DFT results

ZrF4 (zirconium tetrafluoride) (space group I-42m) by r2SCAN → density 5.02 g/cm³, E_coh 5.83 eV/atom [experiment: ZrF4 (C2/c): cohesive energy = 5.85 eV per atom (heats of formation); ZrF4 (monoclinic, C2/c): density = 4.54 g/cm³]
FeRe2V2Si (space group Cmmm) by r2SCAN → density 11.95 g/cm³, energy relative to the most stable decomposition products 77 meV/atom, E_coh 5.96 eV/atom, total density of states (TDOS) at E_F 0.39 per eV per atom
BiNi2Lu2 (space group Cmmm) by r2SCAN → density 11.30 g/cm³, energy relative to the most stable decomposition products 75 meV/atom, E_coh 4.62 eV/atom, total density of states (TDOS) at E_F 0.46 per eV per atom
AlAgCs2As2 (space group Ibam) by r2SCAN → density 5.14 g/cm³, energy relative to the most stable decomposition products 40 meV/atom, E_coh 2.82 eV/atom